Calculated properties

According to r2SCAN+rVV10//rev-vdW-DF2, MoO2(acac)2* → MoO(acac)2* + O* on Mo(110) with 4.6 H/nm² preadsorbed (1.75 nm² cell, acac: acetylacetonate) (remark: the same calculation in rev-vdW-DF2 missed its lab check on clean surfaces' barriers; it binds differently on the clean surface) has a transition-state destabilisation relative to the clean surface, both energies referenced to the gas (positive = less stable) of 0.07 eV.
At the optB88-vdW//rev-vdW-DF2 level, the Ru(dmbd)(CO)3* → Ru(CH3C(CH2)C(CH2)CH2)(CO)3* + H* step on a ruthenium(10-15) surface precovered with 5.9 NH per nm² (1.69 nm² cell, dmbd: 2,3-dimethylbutadiene) (remark: the same calculation in rev-vdW-DF2 missed its lab check on clean surfaces' barriers; the barrier may be far too high, as the path may not begin at the reactant's lowest pose; the layer rearranges into a higher form than its reference, and a lower one may exist; the search may have missed a lower arrangement of the layer; the clean surface was searched harder than the layer; further bonds break past the saddle) shows a transition-state destabilisation relative to the clean surface, both energies referenced to the gas (positive = less stable) of 1.55 eV.
According to rev-vdW-DF2, the elementary step SiH3CH3* → CH3* + SiH3* on CoSi(100) (Co/Si termination) precovered with 8.5 Cl per nm² (A = 1.17 nm²) (remark: this method missed its lab check on clean surfaces' barriers; the saddle has no imaginary mode on a rigid slab; the layer rearranges into a higher form than its reference, and a lower one may exist; it binds differently on the clean surface; the clean surface's value is doubtful) has a transition-state destabilisation relative to the clean surface, both energies referenced to the gas (positive = less stable) of 2.81 eV.
According to optB88-vdW//rev-vdW-DF2, H2O2(ad) → 2 OH(ad) on Rh(111) (CH2CHCH2 precoverage: 3.0 nm⁻²) (A = 1.01 nm²) (remark: the same calculation in rev-vdW-DF2 missed its lab check on clean surfaces' barriers; the clean surface's value is doubtful) has a transition-state destabilisation relative to the clean surface, both energies referenced to the gas (positive = less stable) of 0.01 eV.
According to r2SCAN+rVV10//rev-vdW-DF2, the reaction HF* → F* + H* on Si-terminated MnP-type RhSi(011) (axes b < a < c) precovered with 17.7 F per nm² (A = 1.58 nm²) (remark: the same calculation in rev-vdW-DF2 missed its lab check on clean surfaces' barriers; the layer has a lower arrangement that the search missed; the surface itself rearranges; the layer rearranges into a lower form than its reference; may include a further rebuilding of the surface; the clean surface was searched harder than the layer; only an estimate, as no saddle converged; a reactant or product has no intact minimum) has a transition-state destabilisation relative to the clean surface, both energies referenced to the gas (positive = less stable) of 0.99 eV.
According to rev-vdW-DF2, the step Ir(CH2CHCH2)(CO)3* + O* → Ir(CO)3* + CH2CH(CH2)O* on Ir(211) with a preadsorbed O coverage of 7.7 nm⁻² (A = 1.82 nm²) (remark: this method missed its lab check on clean surfaces' barriers; the clean surface was searched harder than the layer; an earlier saddle may be higher; the clean surface's cell may differ in width; the clean surface's value is doubtful) has a transition-state destabilisation relative to the clean surface, both energies referenced to the gas (positive = less stable) of 2.77 eV.
According to optB88-vdW//rev-vdW-DF2, MoF5(ads) → MoF4(ads) + F(ads) on MoSi2(112) (tetragonal, Si termination, I precoverage 5.6 nm⁻²) (A = 1.24 nm²) (remark: the same calculation in rev-vdW-DF2 missed its lab check on clean surfaces' barriers; the surface itself rearranges; the layer rearranges into a higher form than its reference, and a lower one may exist; the search may have missed a lower arrangement of the layer; it binds differently on the clean surface; further bonds break past the saddle) has a transition-state destabilisation relative to the clean surface, both energies referenced to the gas (positive = less stable) of 2.16 eV.
At the rev-vdW-DF2 level, the reaction Ni(iPr-amd)2* → Ni(CH3CH(CH3)NC(CH2)NCH(CH3)CH3)(iPr-amd)* + H* on Ni/Si-terminated NiSi(111) precovered with 3.9 CH3 per nm² (1.54 nm² cell, iPr-amd: N,N'-diisopropylacetamidinate) (remark: this method missed its lab check on clean surfaces' barriers; the surface itself rearranges; the layer rearranges into a higher form than its reference, and a lower one may exist; the clean surface was searched harder than the layer; it binds differently on the clean surface) shows a transition-state destabilisation relative to the clean surface, both energies referenced to the gas (positive = less stable) of 2.82 eV.
At the r2SCAN+rVV10//rev-vdW-DF2 level, the reaction SiH2I2* → SiH2I* + I* on Si-terminated C54-TiSi2(111) precovered with 1.7 C6H6 per nm² (1.82 nm² cell) (remark: the same calculation in rev-vdW-DF2 missed its lab check on clean surfaces' barriers; the saddle has no imaginary mode on a rigid slab; the clean surface was searched harder than the layer; the clean surface's value is doubtful; the clean surface's cell may differ in width) shows a transition-state destabilisation relative to the clean surface, both energies referenced to the gas (positive = less stable) of -1.06 eV.
At the rev-vdW-DF2 level, the reaction Si2Cl6* → 2 SiCl3* on Si-terminated CoSi2(111) precovered with 2.7 (EtCp) per nm² (A = 1.49 nm²) (remark: this method missed its lab check on clean surfaces' barriers; only an estimate, as no saddle converged; the clean surface's cell may differ in width; the clean surface's value is doubtful; it binds differently on the clean surface) shows a transition-state destabilisation relative to the clean surface, both energies referenced to the gas (positive = less stable) of 1.16 eV.
At the optB88-vdW//rev-vdW-DF2 level, the reaction Ni(CH2CHCH2)(Cp)* → Ni(Cp)* + CH2CHCH2* on Ni-terminated δ-Ni2Si(100) (axes b < a < c) precovered with 2.9 N(CH3)2 per nm² (A = 1.05 nm²) (remark: the same calculation in rev-vdW-DF2 missed its lab check on clean surfaces' barriers; the surface itself rearranges; the layer rearranges into a higher form than its reference, and a lower one may exist; it binds differently on the clean surface; the clean surface's value is doubtful) shows a transition-state destabilisation relative to the clean surface, both energies referenced to the gas (positive = less stable) of 2.32 eV.
At the optB88-vdW//rev-vdW-DF2 level, MoBr4* + H* → MoBr3* + HBr* on Si-terminated Mo3Si(110) with a H precoverage of 14.8 per nm² (A = 1.35 nm²) (remark: the same calculation in rev-vdW-DF2 missed its lab check on clean surfaces' barriers; the barrier may be too high, as the path starts above the reactants' lowest state; the layer rearranges into a higher form than its reference, and a lower one may exist; the clean surface's value is doubtful) shows a transition-state destabilisation relative to the clean surface, both energies referenced to the gas (positive = less stable) of 1.49 eV.
According to RPBE//rev-vdW-DF2, the reaction Cu(hfac)(cod)* → Cu(CF3C(O)CC(CF3)O)(cod)* + H* on Al-terminated θ-CuAl2(001) precovered with 15.9 Al per nm² (1.83 nm² cell, cod: 1,5-cyclooctadiene, hfac: hexafluoroacetylacetonate) (remark: the surface itself rearranges; the clean surface was searched harder than the layer; it binds differently on the clean surface) has a transition-state destabilisation relative to the clean surface, both energies referenced to the gas (positive = less stable) of 0.62 eV.
At the optB88-vdW//rev-vdW-DF2 level, the reaction Ru(EtCp)2* → Ru(cyclo[C(CHCH3)CHCHCHCH])(EtCp)* + H* on Al-terminated RuAl(100) precovered with 13.6 H per nm² (1.61 nm² cell) (remark: the same calculation in rev-vdW-DF2 missed its lab check on clean surfaces' barriers; it binds differently on the clean surface) shows a transition-state destabilisation relative to the clean surface, both energies referenced to the gas (positive = less stable) of -1.12 eV.
At the optB88-vdW//rev-vdW-DF2 level, the reaction CO2* → CO* + O* on Si-terminated NiSi2(111) precovered with 7.8 CO per nm² (1.15 nm² cell) (remark: the same calculation in rev-vdW-DF2 missed its lab check on clean surfaces' barriers; the layer has a lower arrangement that the search missed; the barrier may be too high, as the path starts above the reactants' lowest state; the surface itself rearranges; the layer rearranges into a higher form than its reference, and a lower one may exist; the layer is metastable) shows a transition-state destabilisation relative to the clean surface, both energies referenced to the gas (positive = less stable) of -0.33 eV.
At the optB88-vdW//rev-vdW-DF2 level, the reaction SiH4* + Cl* → SiH3* + HCl* on Si-terminated TaSi2(10-12) precovered with 9.2 Cl per nm² (1.53 nm² cell) (remark: the same calculation in rev-vdW-DF2 missed its lab check on clean surfaces' barriers; the layer has a lower arrangement that the search missed; the barrier may be too high, as the path starts above the reactants' lowest state; the surface itself rearranges; the layer rearranges into a higher form than its reference, and a lower one may exist; may include a further rebuilding of the surface; the layer is metastable; only an estimate, as no saddle converged; it binds differently on the clean surface; the clean surface's value is doubtful) shows a transition-state destabilisation relative to the clean surface, both energies referenced to the gas (positive = less stable) of 3.80 eV.